With PBEsol, we obtain for Al₃CuAg₂ [P-3m1] (in the Pd₂CuAl₃ lattice) an average DOS within approximately ±0.2 eV of the Fermi level of 0.324 states/eV per atom, a direction-averaged Drude plasma frequency of 6.506 eV, an in-plane Drude plasma frequency of 6.530 eV, a Drude ħω_p (c-axis component) of 6.457 eV, a ρ × λ (directional average) of 10.62 10⁻¹⁶ Ω m² and a ρ0λ within the basal plane of 10.49 10⁻¹⁶ Ω m².